First-principles data

A Zn atom (bonded to 4 O at 1.93 to 2.02 Å) in amorphous phase of In-Ga-Zn-O with 5:1:6 cation stoichiometry (defect-free, quenched sample 3) was studied in r²SCAN with semicore states (remark: such values missed their lab check; a learned potential made the glass), where its zinc-67 quadrupolar coupling C_Q equals 15.5 MHz.

Within HSE06 on r²SCAN geometries, a Zn atom (bonded to 4 O; 2.33 Å from the defect) at interstitial H (charge -1; as a hydroxyl; nearest metals Ga at 2.2 Å, Zn at 2.3 Å, Ga at 2.7 Å, Ga at 2.7 Å and In at 3.0 Å) in amorphous InGaZnO4 (remark: such values missed their lab check; a learned potential made the glass; metals trap two of the electrons, and in HSE06 such forms are almost never as stable as charge +1) is found to have a zinc-67 quadrupolar coupling C_Q of 21.1 MHz.

Within LAK on r²SCAN geometries, a Zn atom (bonded to 5 O; 3.08 Å from the defect) at an O vacancy holding one H (charge +1; as H on metal; the missing O was bonded to 3 In and 1 Zn; nearest metals In at 2.1 Å, In at 2.3 Å, Zn at 2.4 Å, In at 2.7 Å and Zn at 3.1 Å) in amorphous phase of In-Ga-Zn-O with 4:2:3 cation stoichiometry (remark: such values missed their lab check; a learned potential made the glass; the sign means little, as η is near 1) is found to have a zinc-67 quadrupolar coupling C_Q of -12.3 MHz.

A Zn atom (bonded to 5 O at 1.99 to 2.18 Å) in amorphous phase of In-Ga-Zn-O with 10:1:1 cation stoichiometry (defect-free, quenched sample 4) was studied in LAK on r²SCAN geometries (remark: such values missed their lab check; a learned potential made the glass; the sign means little, as η is near 1), where its zinc-67 quadrupolar coupling C_Q equals -19.4 MHz.

Within LAK on r²SCAN geometries, a Zn atom (bonded to 4 O; 3.89 Å from the defect) at an O vacancy holding two H (charge +2; as one H on metal and a hydroxyl; the missing O was bonded to 3 In; nearest metals In at 2.1 Å, In at 2.2 Å, In at 2.9 Å, Zn at 3.5 Å and In at 3.6 Å) in amorphous indium-zinc oxide (1:5 In:Zn) (remark: such values missed their lab check; a learned potential made the glass) is found to have a zinc-67 quadrupolar coupling C_Q of 23.1 MHz.

A Zn atom (bonded to 4 O; 3.59 Å from the defect) at an O vacancy holding one H (charge -1; as H on metal; the missing O was bonded to 1 In, 1 Ga and 2 Zn; nearest metals Ga at 1.5 Å, Zn at 1.9 Å, Zn at 2.6 Å, In at 2.7 Å and Ga at 3.6 Å) in amorphous phase of In-Ga-Zn-O with 1:3:2 cation stoichiometry was studied in DFT-r2SCAN (remark: such values missed their lab check; a learned potential made the glass; it may ionize in a larger cell; metals trap two of the electrons, and in HSE06 such forms are almost never as stable as charge +1), where its zinc-67 quadrupolar coupling C_Q equals 22.7 MHz and its electric-field-gradient (EFG) asymmetry η equals 0.61.

Within DFT-r2SCAN, a Zn atom (bonded to 5 O; 3.85 Å from the defect) at an O vacancy (charge +2; the missing O was bonded to 3 Ga; nearest metals Ga at 2.3 Å, Ga at 2.3 Å, Ga at 2.6 Å, Ga at 2.8 Å and Ga at 3.5 Å) in amorphous gallium-zinc oxide (5:1 Ga:Zn) (remark: such values missed their lab check; a learned potential made the glass) is found to have a zinc-67 quadrupolar coupling C_Q of -14.2 MHz and an electric-field-gradient (EFG) asymmetry η of 0.36.

Within LAK on r²SCAN geometries, a Zn atom (bonded to 4 O; 2.94 Å from the defect) at interstitial H (charge -1; as H on metal; nearest metals Zn at 1.7 Å, Ga at 1.7 Å, Zn at 2.8 Å, Zn at 2.9 Å and Ga at 3.1 Å) in amorphous phase of In-Ga-Zn-O with 5:1:3 cation stoichiometry (remark: such values missed their lab check; a learned potential made the glass; usually not the lowest form at this charge; includes a lasting rearrangement of the glass) is found to have a zinc-67 quadrupolar coupling C_Q of -23.2 MHz.

A Zn atom (bonded to 4 O; 3.46 Å from the defect) (the higher in coupling of 2 such) at an O vacancy holding one H (charge +1; as H on metal; the missing O was bonded to 2 In and 1 Zn; nearest metals Zn at 1.8 Å, In at 2.1 Å, Zn at 2.7 Å, In at 2.7 Å and Zn at 2.9 Å) in amorphous indium-zinc oxide (1:3 In:Zn) was studied in DFT-r2SCAN (remark: such values missed their lab check; a learned potential made the glass; includes a lasting rearrangement of the glass), where its zinc-67 quadrupolar coupling C_Q equals 46.8 MHz and its electric-field-gradient (EFG) asymmetry η equals 0.17.

A Zn atom (bonded to 4 O at 1.94 to 1.99 Å) in amorphous phase of In-Ga-Zn-O with 3:1:2 cation stoichiometry (defect-free, quenched sample 4) was studied in r²SCAN with semicore states (remark: such values missed their lab check; a learned potential made the glass), where its zinc-67 quadrupolar coupling C_Q equals 11.7 MHz.

Within DFT-r2SCAN, a Zn atom (bonded to 4 O; 3.87 Å from the defect) at an O vacancy holding one H (charge +1; as H on metal; the missing O was bonded to 4 Zn; nearest metals Zn at 1.8 Å, Zn at 1.9 Å, Zn at 1.9 Å, Zn at 2.7 Å and Ga at 3.8 Å) in amorphous Ga-Zn oxide (Ga:Zn = 1:5) (remark: such values missed their lab check; a learned potential made the glass) is found to have a zinc-67 quadrupolar coupling C_Q of 21.7 MHz and an electric-field-gradient (EFG) asymmetry η of 0.62.

A Zn atom (bonded to 4 O; to 5 O without the defect; 2.61 Å from the defect) at interstitial H (charge -1; as a hydroxyl; nearest metals Ga at 2.2 Å, Ga at 2.4 Å, Zn at 2.4 Å, Zn at 2.6 Å and Zn at 2.7 Å) in amorphous Ga-Zn oxide (Ga:Zn = 1:1) was studied in LAK on r²SCAN geometries (remark: such values missed their lab check; a learned potential made the glass; metals trap two of the electrons, and in HSE06 such forms are almost never as stable as charge +1; includes a lasting rearrangement of the glass), where its zinc-67 quadrupolar coupling C_Q equals 15.7 MHz.